DFT results

We ran DFT (PBEsol) on the ordered Sr<sub>2.5</sub>Ca<sub>0.5</sub>Zn<sub>2</sub>(110) surface (P4/mmm) (10.9 Å slab) and found that its work function is 2.75 eV. We ran DFT (PBEsol) on the Cu<sub>7</sub>Co(010) surface (P2<sub>1</sub>/m) (5.0 Å slab) and found that its work function is 4.54 eV. We ran r2SCAN meta-GGA on the Zn<sub>3</sub>ScMg(001) surface (Cmcm) (6.5 Å slab) and found that its work function is 4.23 eV. When the (110) surface of AuAgCuIn3 (C2/m) (4.7 Å film) is calculated with HSE06 hybrid DFT, the work function is 4.22 eV.